Formula & Space group & Functional & Remark & Intrinsic S at T = 300 K (DOS scattering model) [μV/K] & Intrinsic S at T = 600 K (DOS scattering model) [μV/K] & Intrinsic S at T = 900 K (DOS scattering model) [μV/K] \\
\hline
AgInTeSe & Cc & r2SCAN with spin–orbit coupling & The undoped crystal's own electrons and holes change the coefficient by 10 μV/K or more up to 10¹⁸ per cm³ at 600 K and up to 10¹⁹ at 900 K, and the second set's often at heavier doping and lower temperature too. Those values, of which some even have their sign reversed, hang on the gap, and on giving electrons and holes the same relaxation time. r2SCAN usually makes a gap too narrow. HSE06 gives these bands a gap of 0.81 eV & -644 & -314 & -202 \\